Crystal  Space group  Case  Theory  Remark  Result
ZnPbZr2S6  Pmm2  -  HSE06@PBE  -  calculated band gap Eg 2.22 eV
monoclinic La₂YLuO₆  Pm, #6  -  MACE-MPA-0 (machine-learned potential)  without LO-TO splitting  highest-frequency Γ mode without LO–TO splitting 524 cm^-1
MoSe2  -  sheet, on the lattice of MoS2  revPBE+SOC  without LO-TO splitting  highest-frequency Γ mode without LO–TO splitting 348 cm^-1
trigonal In₄YSc₃N₈  P3m1, #156  (11-20) plane strained biaxially by -3%  HSE06  -  calculated band gap Eg 1.73 eV
CdZnTe2  R3m  -  PET-MAD-S 1.6 (machine-learned potential)  without LO-TO splitting  highest-frequency Γ mode without LO–TO splitting 175 cm^-1
Ta5Al2C3  R-3m  -  PET-OMat-S (machine-learned potential)  -  volume 13.9 A^3/atom
tetragonal ordered Hf₀.₂₅Zr₀.₇₅O₂  P-4m2, #115  (001) plane strained biaxially by -1.6%  PBEsol  -  volume 10.8 A^3/atom
monoclinic SrCoC₂O₆  C2/m, #12  -  PBE+U  -  formation enthalpy -2.13 eV/atom
hexagonal Zn₂PF  P-6m2, #187  -  PBE+D3(BJ)  -  volume 16.7 A^3/atom
hexagonal LuSe  P6₃/mmc, #194  -  BLYP  -  density of states at the Fermi level 0.716 states/eV per atom; mean Fermi velocity ⟨vF⟩ 4.329 10⁵ m/s
TaW2N3  P-6m2  -  PET-OMat-S (machine-learned potential)  -  formation enthalpy -0.53 eV/atom
NbMoS₃Se  -  isolated sheet, uniaxial strain εxx = -1.5%, x ∥ shortest lattice vector  PBEsol  -  electronic density of states near the Fermi level (within about 0.2 eV) 0.486 states/eV per atom